Computed values

rhombohedral Al5As3Sb2 [R3m, rhombohedral]; MS0 (remark: doubtful: it includes the strain energy of another functional's geometry); formation enthalpy: -0.4 eV per atom
monoclinic TiTaWMo [Pm, monoclinic]; DFT-HSE06; calculated band gap: 0.0 eV